First-principles data

compound & space group & case & method & remark & result \\
\hline
Ta6VCr2Co3 & Immm & - & DFT-PBEsol & - & near-Fermi-level density of states (DOS, window half-width ≈ 0.4 eV) 0.819 states/eV per atom; spin polarisation of the electronic states near the Fermi level 18.97 %; Hill shear modulus 90.55 GPa; VRH-averaged elastic modulus E 240.5 GPa; maximum phonon frequency at Γ (simulation cell) 286.9 cm⁻¹; max. atomic spin moment ms 0.830 Bohr magnetons \\
Cu9SnRh2 & Immm & - & DFT-PBEsol & - & near-Fermi-level density of states (DOS, window half-width ≈ 0.4 eV) 0.525 states/eV per atom; Hill shear modulus 50.54 GPa; VRH-averaged elastic modulus E 137.9 GPa; maximum phonon frequency at Γ (simulation cell) 246.5 cm⁻¹; E_mix (ref. Cu3Sn and Cu3Rh, both I4/mmm) -19.84 meV/atom; VRH Poisson's ratio 0.365 \\
Ga3N2As & Imm2 & - & vdW-DF2 & - & near-Fermi-level density of states (DOS, window half-width ≈ 0.4 eV) 0.047 states/eV per atom \\
Zn2Y6Ga3Si & I4mm & - & HSE12+SOC & - & near-Fermi-level density of states (DOS, window half-width ≈ 0.4 eV) 0.355 states/eV per atom \\
rock-salt YSe & Fm-3m & - & N12 & - & near-Fermi-level density of states (DOS, window half-width ≈ 0.4 eV) 0.487 states/eV per atom; maximum phonon frequency at Γ (simulation cell) 209.6 cm⁻¹ \\
orthorhombic HfV2Mn & Immm, no. 71 & - & HSEsol & - & near-Fermi-level density of states (DOS, window half-width ≈ 0.4 eV) 0.667 states/eV per atom \\
Zr4Nb4Sn3Ge & Amm2 & - & DFT-PBEsol & - & near-Fermi-level density of states (DOS, window half-width ≈ 0.4 eV) 0.590 states/eV per atom; maximum phonon frequency at Γ (simulation cell) 261.9 cm⁻¹ \\
monoclinic HfMoS4 & C2/c, no. 15 & - & SOGGA & - & near-Fermi-level density of states (DOS, window half-width ≈ 0.4 eV) 0.472 states/eV per atom \\
hexagonal Ti3ZnC2 & P63/mmc, no. 194 & - & DFT-PBEsol & - & near-Fermi-level density of states (DOS, window half-width ≈ 0.4 eV) 0.526 states/eV per atom; Hill shear modulus 100.2 GPa; VRH-averaged elastic modulus E 247.9 GPa; elastic constant C11 348.9 GPa; elastic constant C12 91.93 GPa; elastic constant C13 70.37 GPa \\
monoclinic Ca4LaYN4 & P2/m, no. 10 & - & hybrid DFT (HSE06) & - & near-Fermi-level density of states (DOS, window half-width ≈ 0.4 eV) 0.132 states/eV per atom; maximum phonon frequency at Γ (simulation cell) 540.0 cm⁻¹; E_mix (ref. Ca2LaN2 and Ca2YN2, both R-3m) 15.89 meV/atom \\
hexagonal Sn5C & P-6m2, no. 187 & - & DFT-PBEsol & - & near-Fermi-level density of states (DOS, window half-width ≈ 0.4 eV) 0.367 states/eV per atom \\
cubic TaFeCoSi & F-43m, no. 216 & - & DFT (r2SCAN) & - & near-Fermi-level density of states (DOS, window half-width ≈ 0.4 eV) 0.237 states/eV per atom; spin polarisation of the electronic states near the Fermi level 85.38 %; maximum phonon frequency at Γ (simulation cell) 325.8 cm⁻¹; max. atomic spin moment ms 1.207 Bohr magnetons \\
SnSe2 & Pa-3 & - & DFT (LDA) & doubtful & near-Fermi-level density of states (DOS, window half-width ≈ 0.4 eV) 0.423 states/eV per atom \\
orthorhombic La2Ag4Zn3In & Amm2, no. 38 & - & DFT-PBEsol & - & near-Fermi-level density of states (DOS, window half-width ≈ 0.4 eV) 0.661 states/eV per atom; maximum phonon frequency at Γ (simulation cell) 228.6 cm⁻¹ \\
Nb3Au & Pm-3n & - & hybrid DFT (HSE06) & - & near-Fermi-level density of states (DOS, window half-width ≈ 0.4 eV) 1.043 states/eV per atom \\
trigonal Zr3Nb2MoN6 & P3m1, no. 156 & - & DFT-PBEsol & - & near-Fermi-level density of states (DOS, window half-width ≈ 0.4 eV) 0.398 states/eV per atom; Hill shear modulus 123.5 GPa; VRH-averaged elastic modulus E 325.6 GPa; elastic constant C11 504.6 GPa; elastic constant C12 183.7 GPa; elastic constant C13 193.6 GPa \\
monoclinic Si6GeCSn4 & C2, no. 5 & - & WC & - & near-Fermi-level density of states (DOS, window half-width ≈ 0.4 eV) 0.138 states/eV per atom \\
Sr2WAlO6 & Fm-3m & - & WC & - & near-Fermi-level density of states (DOS, window half-width ≈ 0.4 eV) 0.411 states/eV per atom \\
tetragonal HfGeSe4 & I41/a, no. 88 & +2.4% axial strain in the [100] direction & DFT (r2SCAN) & - & near-Fermi-level density of states (DOS, window half-width ≈ 0.4 eV) 0.249 states/eV per atom; elastic strain energy 4.149 meV/atom; uniaxial stress (+ tensile, − compressive) 2.396 GPa \\
orthorhombic TaTi3V2Cu2 & Pmm2, no. 25 & - & r2SCAN+D3(BJ) & - & near-Fermi-level density of states (DOS, window half-width ≈ 0.4 eV) 0.916 states/eV per atom; E_mix (ref. Ti2VCu and Ta2VCu, both P42/mmc) -12.60 meV/atom \\
TaGa2Al3 & P-4m2 & - & vdW-DF-cx & - & near-Fermi-level density of states (DOS, window half-width ≈ 0.4 eV) 0.414 states/eV per atom \\
hexagonal Pd2Ge & P-62m, no. 189 & - & DFT (r2SCAN) & - & near-Fermi-level density of states (DOS, window half-width ≈ 0.4 eV) 0.229 states/eV per atom; maximum phonon frequency at Γ (simulation cell) 233.3 cm⁻¹ \\
trigonal WMo2O8 & P-3m1, no. 164 & -1.5% isotropic strain within the (0001) plane & rVV10 & - & near-Fermi-level density of states (DOS, window half-width ≈ 0.4 eV) 0.280 states/eV per atom; elastic strain energy 2.974 meV/atom; average in-plane stress (tensile positive) -2.035 GPa \\
LiCaZn4Ga2Al2 & C222 & - & DFT (r2SCAN) & - & near-Fermi-level density of states (DOS, window half-width ≈ 0.4 eV) 0.346 states/eV per atom; maximum phonon frequency at Γ (simulation cell) 285.0 cm⁻¹ \\